First-principles data

Q: What does vdW-DF-cx give for CaCu4Zn4 (I4/m)?
A: The near-Fermi-level density of states (DOS, window half-width ≈ 0.2 eV) is 0.364 states/eV per atom.

Q: What does LDA give for the (110) facet of Ga2LaSc (Fm-3m) (film 5.0 angstroms in thickness)?
A: The near-Fermi-level density of states (DOS, window half-width ≈ 0.2 eV) is 1.403 states/eV per atom.

Task: estimate the r2SCAN result for the (100) facet of AuPd8 (I4/mmm) (film 16.5 angstroms in thickness).
Answer: near-Fermi-level density of states (DOS, window half-width ≈ 0.2 eV) 1.933 states/eV per atom

Task: estimate the r2SCAN+SOC result for a two-dimensional (2D) nanosheet of PtSe3TaTe (Cm) (3 monolayers).
Answer: near-Fermi-level density of states (DOS, window half-width ≈ 0.2 eV) 0.557 states/eV per atom

Q: What does PBEsol give for Nb5Cr4Fe (P4/mmm)?
A: The near-Fermi-level density of states (DOS, window half-width ≈ 0.2 eV) is 0.750 states/eV per atom, the spin polarization ratio near the Fermi energy is 2.41 %, the G_VRH is 67.93 GPa, the VRH-averaged elastic modulus E is 184.9 GPa, the C11 is 381.4 GPa and the C12 is 147.5 GPa.

Q: What does vdW-DF3-opt2 give for a (110) thin film of CuMoZr2 (slab thickness of about 7 Å)?
A: The near-Fermi-level density of states (DOS, window half-width ≈ 0.2 eV) is 1.097 states/eV per atom.

Q: What does PBEsol give for Fe4Mn3 (I4/mmm)?
A: The near-Fermi-level density of states (DOS, window half-width ≈ 0.2 eV) is 1.271 states/eV per atom, the spin polarization ratio near the Fermi energy is 48.73 %, the G_VRH is 103.3 GPa, the VRH-averaged elastic modulus E is 271.4 GPa, the C11 is 329.1 GPa and the C12 is 198.6 GPa.

Task: estimate the PBEsol result for In3TiZr4 (I4/mmm).
Answer: near-Fermi-level density of states (DOS, window half-width ≈ 0.2 eV) 0.943 states/eV per atom, G_VRH 48.67 GPa, VRH-averaged elastic modulus E 126.5 GPa, C11 140.2 GPa, C12 94.62 GPa and C13 81.37 GPa

Task: estimate the LDA result for PdZn3 (Pm-3m).
Answer: near-Fermi-level density of states (DOS, window half-width ≈ 0.2 eV) 0.289 states/eV per atom and avg. Fermi velocity vF 11.71 10⁵ m/s

Q: What does N12 give for CoPt5 (Cmmm)?
A: The near-Fermi-level density of states (DOS, window half-width ≈ 0.2 eV) is 1.370 states/eV per atom, the spin polarization ratio near the Fermi energy is -32.73 % and the maximum local spin moment is 1.935 Bohr magnetons.

Q: What does MS-B86bl give for CaCoRuSi2 (I-4m2)?
A: The near-Fermi-level density of states (DOS, window half-width ≈ 0.2 eV) is 0.542 states/eV per atom.

Task: estimate the r2SCAN+SOC result for the (0001) surface of Y2Pt6P (R-3m) (22.7 Å film).
Answer: near-Fermi-level density of states (DOS, window half-width ≈ 0.2 eV) 0.295 states/eV per atom

Task: estimate the HSE06 result for a (010) thin film of Ga2Nb3Ti (film thickness ~13 Å, plane indexed on the ordered lattice, Al replacing the outermost Ga atoms).
Answer: near-Fermi-level density of states (DOS, window half-width ≈ 0.2 eV) 0.690 states/eV per atom

Q: What does r2SCAN+SOC give for the (110) surface of Mo5Pt4 (I4/mmm) (17.7 Å film)?
A: The near-Fermi-level density of states (DOS, window half-width ≈ 0.2 eV) is 0.859 states/eV per atom.

Q: What does r2SCAN give for a two-dimensional (2D) nanosheet of NbSe5 (Cmcm) (number of layers: 1)?
A: The near-Fermi-level density of states (DOS, window half-width ≈ 0.2 eV) is 0.284 states/eV per atom.

Task: estimate the HSEsol result for a (101) film of Y3Rh2Sn (about 10 Å thick (on the ordered crystal's own axes)).
Answer: near-Fermi-level density of states (DOS, window half-width ≈ 0.2 eV) 0.419 states/eV per atom